Formula  Symmetry  System  Functional  Result  experimental value
chalcopyrite BCuSe₂  -  P = 6 GPa  SCAN  electron effective mass 0.41 m_0  -
BiO2  C2/c  +1% biaxial strain in the (001) plane  HSE06  theoretical min. direct gap 2.239 eV  unstrained BiO2 (monoclinic, C2/c): optical gap = 2.0 eV (powder, UV-Vis diffuse reflectance)
monoclinic FeGeNa₂S₄  #5  spin spiral, turn angle 120°  LDA  largest on-site spin moment 3.140 Bohr magnetons; total energy with respect to the ferromagnetically initialised state 1.221 meV per Fe atom  -
tetragonal CoCrCuIn  #129  -  PBEsol+DMFT  largest long-lived d-shell local moment in the paramagnetic state 3.542 Bohr magnetons; max. instantaneous d moment 3.785 Bohr magnetons  -
triclinic C₆H₂B₂Cl₂Se₄  #2  under biaxial strain of -3% in the (001) plane, other dimensions fixed  HSE06+D3(BJ)  theoretical electronic band gap 3.77 eV  -
rhombohedral C₃Ge₄Si  #160  -  LDA (VWN)  theoretical electronic band gap 0.00 eV  -
tetragonal F₂Li₂SSr₂Te  #99  -  r2SCAN+rVV10  volume per atom 19.5 Å³ per atom  -
BaSeBr  Immm  -  LDA  theoretical min. direct gap 1.733 eV  -
NbMoS4  R3m  at 1.5 GPa  HSE06  density of states within about 0.2 eV of the Fermi energy 0.318 states/eV per atom  -
trigonal BiGeI₆K  #149  -  PBEsol  elastic tensor component C33 10.02 GPa; elastic tensor component C44 4.15 GPa; Hill-averaged Poisson ratio 0.336; longitudinal sound velocity vl (polycrystalline) 1.875 km s⁻¹; isotropic aggregate VS 0.932 km s⁻¹; elastic Debye temperature θD 88.65 K  -
orthorhombic FePt₄Rh  #38  -  mBEEF  magnetic moment 0.96 μB per atom  -
Sn3Ge12Pb  P3m1  -0.5% uniaxial strain along [11-20]  r2SCAN  volume per atom 26.1 Å³ per atom  -